Calculated properties

stannite Ag2CdGeSe4 [I-42m], (100)-oriented surface, 14.7 Å film by r2SCAN+D3(BJ) (remark: doubtful: it includes the strain energy of another functional's geometry) → surface energy 0.68 J/m²
orthorhombic Pb3Sn2SeTe4 [Imm2], (100)-oriented surface, 8.9 Å film by r2SCAN meta-GGA → surface energy 0.24 J/m²
tetragonal Sr2Ti2Bi2OF2 [I4/mmm], (100)-oriented surface, 8.1 Å film by DFT-LDA → surface energy 1.11 J/m²
trigonal MgYAlGe2 [P3m1], (11-20)-oriented surface, 8.5 Å film by r2SCAN+SOC (remark: doubtful: it includes the strain energy of another functional's geometry) → surface energy 1.08 J/m²